Calculated properties

When In5Ga2Sn4 [C2/m] is calculated with r2SCAN, the reflectance at 450 nm is 86 %, the reflectance at 550 nm is 85 %, the reflectance at 633 nm is 85 % and the reflectance at 650 nm is 85 %.